We ran PBEsol on the (100) surface plane of potassium cadmium antimonide (KCdSb) [P4/nmm, No. 129] (slab thickness = 11.9 Å) and found that its electron affinity χ is 3.18 eV.

When a neutral Ti vacancy (next to 2 C and 4 N) in Ti5CN4 [C2/m] (30-atom cell) is calculated with PBEsol, the electronic density of states near the Fermi level (within about 0.4 eV) is 0.292 states/eV per atom.

We ran revPBE on the (11-20) surface plane of ordered Sn0.5Ge0.5Se0.5Te0.5 [R3m, No. 160] (slab thickness = 6.3 Å) (remark: doubtful: it includes the strain energy of another functional's geometry) and found that its specific surface energy is 0.31 J m-2.

We ran PBEsol on a P-for-Te substitution (PTe) (next to 3 Cd and 1 Mg) in ordered Cd0.5Mg0.5Te [P3m1, No. 156] (+1.6% biaxial strain in the (0001) plane, 1/18 doping) and found that its lattice parameter a is 4.649 Å, its c-axis lattice parameter is 7.274 Å, its mean dopant-site bond length (CN = 4) is 2.519 Å and its lattice volume change on a per-atom basis is -1.178 %.